DFT results

According to PBEsol, AgGe (P6/mmm) has a R(589 nm) of 77.09 %, an index of refraction at 589 nm of 1.487, an extinction coefficient k at 589 nm of 4.447, an index of refraction at 193 nm of 0.889 and an extinction coefficient k at 193 nm of 1.811.

According to PBEsol, ordered Hg₀.₅Mg₀.₅S₀.₇₅Te₀.₂₅ (P4mm) has a R(589 nm) of 29.50 %, an index of refraction at 589 nm of 2.908, an extinction coefficient k at 589 nm of 1.108, an index of refraction at 193 nm of 1.829 and an extinction coefficient k at 193 nm of 1.863.

According to r²SCAN+rVV10, A7 elemental phosphorus ((0001) biaxial strain, ε = -2%) has a R(589 nm) of 57.55 %, an index of refraction at 589 nm of 4.457, an extinction coefficient k at 589 nm of 3.495, an index of refraction at 193 nm of 1.411 and an extinction coefficient k at 193 nm of 3.260. Experimentally, unstrained P (white, cubic, I-43m) has a refractive index of 2.1463.

According to r2SCAN, URu₂Si₂ (I4/mmm) (remark: not the ground state) has a R(589 nm) of 47.93 %, an index of refraction at 589 nm of 3.662, an extinction coefficient k at 589 nm of 2.529, an index of refraction at 193 nm of 2.040 and an extinction coefficient k at 193 nm of 1.834.

At the PBEsol level, γ-MoNi₃ shows a R(589 nm) of 65.37 %, an index of refraction at 589 nm of 4.946, an extinction coefficient k at 589 nm of 4.666 and an index of refraction at 193 nm of 0.990.

At the r2SCAN level, TaRu (P4/mmm) (+1.5% strain along [001], no Poisson relaxation) shows a R(589 nm) of 50.17 %, an index of refraction at 589 nm of 4.026, an extinction coefficient k at 589 nm of 2.657, an index of refraction at 193 nm of 1.374 and an extinction coefficient k at 193 nm of 3.227.

At the HSE06+BSE level, Ca₂Ga₂O₅ (Ima2) (uniaxial strain ε = +2.4% along [010]) shows a R(589 nm) of 10.18 % and an index of refraction at 589 nm of 1.937.

At the mBEEF level, NbZr₂TiN₂ (Amm2) shows a R(589 nm) of 50.56 %, an index of refraction at 589 nm of 3.281, an extinction coefficient k at 589 nm of 2.867, an index of refraction at 193 nm of 1.813 and an extinction coefficient k at 193 nm of 2.251.